Simulation summary

Task: estimate the r²SCAN result for the Th2C (10-14) surface [R-3m].
Answer: work function 2.96 eV

Task: estimate the r2SCAN+rVV10 result for calcium azide [Fddd].
Answer: density 2.28 g/cm³, energy above competing phases 74 meV/atom and cohesive energy 4.69 eV/atom
In the lab, it shows a density of 2.2 g/cm³.